{"compound": "SnSiGe", "space_group": "Cm", "system": "-0.8% biaxial strain in the (100) plane", "method": "DFT (PBE)", "remark": "without LO-TO splitting", "highest phonon wavenumber at q = 0 (without LO–TO splitting) [1/cm]": 381}
{"compound": "IIn4SSe2", "space_group": "Cm", "method": "PW91", "DOS near EF (about ±0.2 eV) [states/eV per atom]": 0.512}
{"compound": "CdTe2Zn", "space_group": "P-4m2", "system": "uniaxially strained by -1.6% along [001]", "method": "DFT (PBE)", "volume per atom [Å^3/atom]": 32.6}
{"compound": "AsIn5P4", "space_group": "I-4", "system": "under 2 GPa", "method": "DFT (PBE)", "relative change in volume ΔV/V0 [%]": -3.126}
{"compound": "RbMgHBr2", "space_group": "Pmmm", "method": "HSE06@PBE", "calculated band gap [eV]": 5.20}
{"compound": "1T-HfSe2", "space_group": "P-3m1", "system": "under biaxial strain of +1.6% in the (0001) plane, other dimensions fixed", "method": "PET-OMAD-S+D3(BJ) (machine-learned potential)", "softest optical mode frequency at q = 0 (negative if unstable) [1/cm]": 101.1}
{"compound": "Cl2OSr2", "space_group": "Cmmm", "method": "r2SCAN meta-GGA", "volume per atom [Å^3/atom]": 24.1}
{"compound": "HfLaPt2", "space_group": "Amm2", "method": "vdW-DF-C09", "E_form [eV/atom]": -0.97}
{"compound": "tetragonal NbO4Y", "space_group": "I41/a", "method": "HSE06 hybrid DFT", "calculated band gap [eV]": 5.43, "measured": "NbO4Y (C2/c): optical gap = 4.3 eV (luminescence excitation spectrum)"}
{"compound": "AlInP2", "space_group": "P3m1", "system": "-1% biaxial strain parallel to (11-20)", "method": "PET-MAD-S 1.6 (machine-learned potential)", "strain energy [meV atom⁻¹]": 1.952, "⟨σ∥⟩ (tension positive) [GPa]": -1.394}
{"compound": "SSeZn2", "space_group": "P3m1", "method": "r2SCAN meta-GGA", "cell length a [Å]": 3.905, "c lattice constant [Å]": 25.58, "theoretical density [g/cm3]": 4.754, "⟨dNN⟩ [Å]": 2.367, "shortest Zn–neighbor distance in the first coordination shell [Å]": 2.328, "maximum distance from Zn to its first-shell neighbors [Å]": 2.461}
{"compound": "GaInSe2Te", "space_group": "R3m", "method": "DFT (PBEsol)", "DOS near EF (about ±0.2 eV) [states/eV per atom]": 0.272}
{"compound": "rhombohedral Sb", "space_group": "R-3m", "system": "+1.5% uniaxial strain along [0001], other dimensions held", "method": "DFT (PBE)", "strain energy [meV atom⁻¹]": 0.736, "σ (uniaxial, tension positive) [GPa]": 0.507}
{"compound": "Hf2NbO8Zr", "space_group": "P-4m2", "method": "rev-vdW-DF2", "remark": "doubtful", "DOS near EF (about ±0.4 eV) [states/eV per atom]": 0.260}
{"compound": "GeN8Si2Sn3", "space_group": "Pm", "system": "-2.25% biaxial strain parallel to (001)", "method": "DFT (PBE)", "volume per atom [Å^3/atom]": 13.6}
{"compound": "CdMg4S4Te", "space_group": "R3m", "system": "+2% biaxial strain parallel to (0001)", "method": "DFT (PBE)", "strain energy [meV atom⁻¹]": 5.328, "⟨σ∥⟩ (tension positive) [GPa]": 1.702}